First-principles data

Q: What does r²SCAN give for orthorhombic B1 Ba3 O12 P3 (Ibca) (absolute temperature 300 K)?
A: The cubic forces at classical thermal displacements percent of harmonic is 13, the four phonon percent of heat carrying phonons scattering is 23 and the tunnelling percent of conductivity is 44.